Simulation summary

| Compound | Symmetry | Theory | Result |
|---|---|---|---|
| tetragonal Sc4FeAl3 intermetallic | P4/mmm, #123 | r²SCAN | saturation magnetisation μ_0M_s 0.079 T; spin polarization at E_F -17 % |
| trigonal thallium manganese sulfide TlMn3S6 | P-3m1, #164 | r2SCAN+rVV10 | saturation magnetisation μ_0M_s 0.59 T; spin polarization at E_F 71 % |
| Ba6PtN | P-31m | r2SCAN+rVV10 | saturation magnetisation μ_0M_s 0.039 T; spin polarization at E_F -3 % |
| monoclinic Br4GdI2Na3 | C2, #5 | r2SCAN+rVV10 | saturation magnetisation μ_0M_s 0.25 T |
| rhombohedral sodium gallium fluoride Na6GaF12 | R-3, #148 | r²SCAN | saturation magnetisation μ_0M_s 0.14 T |
| tetragonal MnZn5 intermetallic | P4/mmm, #123 | r²SCAN | saturation magnetisation μ_0M_s 0.48 T; spin polarization at E_F -33 % |
| orthorhombic SrFe4Sn6 intermetallic | Fmm2, #42 | r²SCAN | saturation magnetisation μ_0M_s 0.49 T; spin polarization at E_F -8 % |
| rhombohedral chromium titanium selenide CrTi4Se8 | R-3m, #166 | r²SCAN | saturation magnetisation μ_0M_s 0.23 T; spin polarization at E_F 64 % |
| trigonal Sc3HfZn8 intermetallic | P3m1, #156 | r²SCAN | saturation magnetisation μ_0M_s 0.12 T; spin polarization at E_F 7 % |
| rhombohedral europium molybdenum oxide Eu3MoO6 | R-3, #148 | r²SCAN | saturation magnetisation μ_0M_s 1.62 T; spin polarization at E_F 100 % |
| Fe9Rh3B4 | Pm | r²SCAN | saturation magnetisation μ_0M_s 1.68 T; spin polarization at E_F -54 % |
| LiSr2RhO6 | Fm-3m | r²SCAN | saturation magnetisation μ_0M_s 0.39 T; spin polarization at E_F -94 % |
| rhombohedral Ti6Cr7 intermetallic | R-3m, #166 | r²SCAN | saturation magnetisation μ_0M_s 0.020 T; spin polarization at E_F -2 % |
| monoclinic sodium lanthanum plutonium selenide Na3La2PuSe6 | C2/m, #12 | r2SCAN+rVV10 | saturation magnetisation μ_0M_s 0.18 T |
| orthorhombic ScCo5Zn7 intermetallic | Imm2, #44 | r²SCAN | saturation magnetisation μ_0M_s 0.50 T; spin polarization at E_F 9 % |
| CoMn2TiO6 | R3 | r2SCAN+U | saturation magnetisation μ_0M_s 0.56 T |